Computed values

At the r²SCAN level, a Ga atom (neighbours O at 1.80, 1.84 and 1.91 Å; nearest metal Ga at 2.77 Å; 1.78 Å from the defect) with the most spin in its sphere at an O vacancy (charge +1; the missing O was bonded to 3 Ga; nearest metals Ga at 1.7 Å, Ga at 1.8 Å, Ga at 2.3 Å, Ga at 2.7 Å and Ga at 3.4 Å) in amorphous indium-gallium oxide (1:5 In:Ga) (remark: a learned potential made the glass; the structure isn't a minimum in HSE06; this form is never the stable one in HSE06) shows a net s spin on the atom (in its PAW sphere) of 0.072 electrons, a net p spin on the atom (in its PAW sphere) of 0.082 electrons and a net d spin on the atom (in its PAW sphere) of 0.007 electrons.